crystal; case; theory; remark; result
Nb in place of one Sc atom 4.9 Å below the Al/Sc-terminated Al3Sc(111) surface; -; RPBE on rescaled rev-vdW-DF2 geometries; the same calculation in rev-vdW-DF2 missed its lab check on pure metals; energy to replace one scandium atom with niobium using the elemental solids as reservoirs 0.47 eV
N in place of one Ta atom 2.2 Å below the Ta(110) surface; N relaxes off the site; BEEF-vdW on rescaled rev-vdW-DF2 geometries; "the same calculation in rev-vdW-DF2 missed its lab check on pure metals; metastable, as a structure with a displaced host atom lies over 1 eV lower"; "substitution energy of N for Ta (N referenced to gas-phase NH3 minus 3/2 H2, Ta to solid Ta) 1.07 eV; ΔE_seg (this site minus the equivalent site at 4.6 Å depth) 0.05 eV"
W in place of one Si atom 5.1 Å below the Si-terminated C49-TiSi2(021) surface; axes a < c < b; r²SCAN+rVV10 on rescaled rev-vdW-DF2 geometries; "the same calculation in rev-vdW-DF2 missed its lab check on pure metals; the real surface would probably be partly covered by its own adatoms"; energy to replace one silicon atom with tungsten using the elemental solids as reservoirs 2.74 eV
substitutional silver on an ruthenium site in a-Ru50Ta50; mean over sites; PBEsol on r²SCAN geometries; "not checked against measurements; a learned potential made the glass; only 2 sites gave a value"; site-substitution energy against elemental bulk Ag and Ru 1.29 eV